First-principles data

Compound  Symmetry  Method  Result
Sr2Mg2P3  C2/m  r2SCAN meta-GGA  total magnetic moment per atom 0.00 μB per atom
RaCd$_{2}$P$_{2}$  P$\bar{3}$m1, no. 164  HSE06 hybrid DFT  computed energy gap 1.24 eV